First-principles data

With r²SCAN, we obtain for CrB-type WB (at T = 300 K) a frequency below which phonons contribute 50% of κL of 107 cm^-1 and a frequency below which phonons contribute 90% of κL of 168 cm^-1. Calculations on tetragonal YIn(AsO4)2 in I-4m2 (at T = 600 K) with r²SCAN yield a frequency below which phonons contribute 50% of κL of 72 cm^-1 and a frequency below which phonons contribute 90% of κL of 242 cm^-1. With r2SCAN+rVV10, we obtain for AgInSnSe4 in I-4 (at 600 K) a frequency below which phonons contribute 50% of κL of 23 cm^-1 and a frequency below which phonons contribute 90% of κL of 48 cm^-1. With r²SCAN, we obtain for LiAlGe in F-43m (at 300 K) a frequency below which phonons contribute 50% of κL of 67 cm^-1 and a frequency below which phonons contribute 90% of κL of 147 cm^-1. With r2SCAN+U, we obtain for Co(VO)2(PO4)2 in P21/c (at 600 K) a frequency below which phonons contribute 50% of κL of 73 cm^-1 and a frequency below which phonons contribute 90% of κL of 420 cm^-1. Calculations on tetragonal CuIn2PS2 in I-4m2 (at T = 300 K) with r²SCAN yield a frequency below which phonons contribute 50% of κL of 33 cm^-1 and a frequency below which phonons contribute 90% of κL of 81 cm^-1. With r²SCAN, we obtain for SrWON2 in Pca21 (at 600 K) a frequency below which phonons contribute 50% of κL of 79 cm^-1 and a frequency below which phonons contribute 90% of κL of 427 cm^-1. Calculations on enargite-type Cu3PS4 (at T = 300 K) with r²SCAN yield a frequency below which phonons contribute 50% of κL of 40 cm^-1 and a frequency below which phonons contribute 90% of κL of 63 cm^-1.